Simulation summary

1. (110)-oriented ordered Ta₀.₂₅Nb₀.₇₅Ru surface in No. 123, 10.7 Å slab: r2SCAN+SOC (remark: doubtful: it includes the strain energy of another functional's geometry) surface energy 2.45 J/m²
2. (010)-oriented Rb₂NaMnO₄ surface in No. 11, 8.9 Å slab: CHGNet 0.3.0 (machine-learned potential) surface energy 0.28 J/m²